[optB88-vdW] tetradymite Bi2STe2 (remark: doubtful: it includes the strain energy of another functional's geometry): energy of formation = -0.36 eV/atom
[r2SCAN+rVV10] Ni6AlGaSi4 in P6/mmm: volume = 12.8 Å³/atom
[DFT (LDA)] Al2 Ir1 in No. 225, +1% uniaxial deformation along [111]: density of states within about 0.2 eV of the Fermi level = 0.408 states/eV per atom, mean Fermi velocity = 8.610 10⁵ m/s, energy relative to the unstrained cell = 0.680 meV/atom, uniaxial stress, positive in tension = 1.349 GPa
[PBEsol+DMFT] Ge2MnTe4 in R-3m, +1.5% biaxial strain in the (0001) plane, other dimensions held: largest lasting moment of a d shell in the paramagnet = 3.656 μB, largest instantaneous moment of a d shell = 3.799 μB
[DFT-PBEsol] B4 Sr1 Ta1 in No. 191: density of states within about 0.2 eV of the Fermi level = 0.269 states/eV per atom
[WC] ZnTe in Pnma, at 2 GPa: calculated band gap = 0.88 eV; vs experimental value: ZnTe (F-43m) at ambient pressure: band gap = 2.26 eV (298 K)
[SevenNet-l3i5 (machine-learned potential)] Fe1 Mn4 Pd3 in No. 47: volume = 14.4 Å³/atom
[r2SCAN+D4] Cd1 Hg3 Mg1 Se5 in No. 44, external pressure of 4.5 GPa (remark: doubtful): extinction coefficient at 589 nm = 0.429, refractive index at 193 nm = 2.222
[AM05] RbNaLiNiO2 in I-4m2, on the lattice of KNaLiNiO2: density of states within about 0.2 eV of the Fermi level = 0.750 states/eV per atom, spin polarisation near the Fermi level = -100 %, largest spin moment on one atom = 0.739 μB
[r2SCAN-L] C14 Laves phase TiCr2, -2.25% (10-10) biaxial strain: density of states within about 0.4 eV of the Fermi level = 0.749 states/eV per atom
[DFT-PBEsol] Ru2 Si4 Zr3 in No. 12: volume = 16.1 Å³/atom
[WC] Mn2 Ru1 Sn1 in No. 216, ↑↓↑↓ spin order: net moment = 0.00 μB/atom
[PBEsol+DMFT] La2NiTiO6 in R-3 (remark: not the ground state): largest lasting moment of a d shell in the paramagnet = 1.842 μB, largest instantaneous moment of a d shell = 1.892 μB
[hybrid DFT (HSE06)] SrZrP2O8 in P-3m1: energy of formation = -3.01 eV/atom
[DFT-PBEsol] Li2 Mg1 S6 Y3 in No. 12, +0.75% shear, axes [001] and [010]: calculated band gap = 0.00 eV
[DFT-PBEsol] Al2 Cu1 Ru1 in No. 123 (remark: without LO-TO splitting): top optical phonon = 411 cm-1
[DFT (r2SCAN)] pyrite-type GeN2 in No. 205, ε = -3% along [111], all other strain components zero: median energy of the optical transitions = 9.162 eV, energy relative to the unstrained cell = 16.78 meV/atom, uniaxial stress, positive in tension = -20.63 GPa
[DFT (r2SCAN)] Cd4 Ge1 O8 Si1 in No. 10 (remark: doubtful): hole mass (harmonic mean over directions) = 2.603 m_e
[DFT-PBEsol] cesium silver bismuth chloride double perovskite in No. 225, -0.75% (001) biaxial strain: hole mass (harmonic mean over directions) = 0.378 m_e, energy relative to the unstrained cell = 0.697 meV/atom, mean in-plane stress, positive in tension = -0.428 GPa
[DFT (r2SCAN)] Co1 Ti6 Zn1 in No. 139: net moment = 0.13 μB/atom
[DFT-PBEsol] Lu3 O1 in No. 193, +1.6% biaxial (10-10) strain at constant perpendicular cell length: calculated band gap = 0.00 eV
[r2SCAN+rVV10] Cl2 Cr1 F4 La1 in No. 139, spins antiparallel between neighbouring (101) planes: net moment = 0.00 μB/atom
[MS-B86bl] Ga3 La1 Pt1 in No. 107, lattice parameters set to LaNiGa3 values: density of states within about 0.2 eV of the Fermi level = 0.441 states/eV per atom
[rVV10] Mo3 S2 Se2 Te2 in No. 8, external pressure of 1.5 GPa: hole mass (harmonic mean over directions) = 0.944 m_e
[DFT-PBEsol] As4 Ga3 In4 P3 in No. 160, external pressure of 3 GPa: volume = 23.6 Å³/atom
[DFT-PBEsol] O6 Sr1 Te1 Zr1 in No. 149: refractive index at 193 nm = 2.189, extinction coefficient at 193 nm = 0.600, long-wavelength refractive index (mean over directions) = 1.925, birefringence (extraordinary less ordinary index) = -0.267
[DFT (r2SCAN)] Li1 Lu1 O2 in No. 141, +1.5% (110) biaxial strain: hole mass (harmonic mean over directions) = 1.010 m_e, energy relative to the unstrained cell = 3.021 meV/atom, mean in-plane stress, positive in tension = 3.224 GPa
[PET-OMat-S (machine-learned potential)] V3WGe8 in Immm: bulk modulus = 140 GPa
[PET-OMAD-S+D3(BJ) (machine-learned potential)] As1 Ga2 P1 in No. 26: bulk modulus = 78 GPa
[rev-vdW-DF2] Se4 Te1 Zr1 in No. 12, -1.5% (100) biaxial strain: calculated band gap = 0.48 eV
[DFT-PBEsol] VCu3 in Pm-3m: bulk modulus = 154 GPa
[DFT-PBEsol] BaAl2TiO6 in R-3 (remark: without LO-TO splitting): top optical phonon = 655 cm-1